DFT results

- Al2PtBa [R-3m]: HSE12s electronic density of states near the Fermi level (within about 0.2 eV) 0.661 states/eV per atom, ⟨vF⟩ 4.885 10⁵ m/s
- gray tin (elemental tin), under an applied pressure of 0.5 GPa: SCAN electronic density of states near the Fermi level (within about 0.2 eV) 0.075 states/eV per atom
- Sn2Pb3Si3 [Cmm2]: r²SCAN+rVV10 electronic density of states near the Fermi level (within about 0.2 eV) 0.124 states/eV per atom
- VB4 [Immm]: HSE06 electronic density of states near the Fermi level (within about 0.2 eV) 0.248 states/eV per atom, Hill-averaged shear modulus GH 250.5 GPa, modulus of elasticity (Hill average) 576.8 GPa, Poisson's ratio (Voigt–Reuss–Hill average) 0.151, speed of sound (longitudinal, polycrystalline) 12.26 km/s, polycrystalline transverse sound velocity 7.860 km/s
- Ni4PtZr [F-43m]: WC electronic density of states near the Fermi level (within about 0.2 eV) 1.069 states/eV per atom
- Ca2La4Pb2ON [I4/mmm], on the lattice of Ca2La4Sn2ON: r²SCAN electronic density of states near the Fermi level (within about 0.2 eV) 0.640 states/eV per atom
- ScSi2 (scandium disilicide) [Cmcm]: PBEsol electronic density of states near the Fermi level (within about 0.2 eV) 0.358 states/eV per atom, Drude ħω_p (rms average over x, y and z) 5.381 eV, ρ0λ averaged over transport directions 12.52 10⁻¹⁶ Ω m²
- Bi2Te3-type indium sesquitelluride [R-3m], +1.2% uniaxial strain parallel to [0001]: LDA electronic density of states near the Fermi level (within about 0.2 eV) 0.368 states/eV per atom